First-principles data

We ran r²SCAN+rVV10 on a near-interface Si dangling bond with three C back-bonds at nitrided SiO2 on polar-face 4H-SiC (0.7 Å into the 4H-SiC from interface 1, the Si face, (0001), of 4H-SiC against nitrided SiO2, total charge 0, reaction: Si-H + HCl → Si-Cl + H2) (remark: one path at one site in one model; not checked against measurements) and found that its initial-state energy E_IS referenced to the isolated neutral passivated dangling bond and HCl(g) is 1.05 eV, its energy of the activated complex (ref. charge-neutral passivated site alone and free HCl) is 2.13 eV and its reaction energy at infinite separation of reactants and products is -0.74 eV.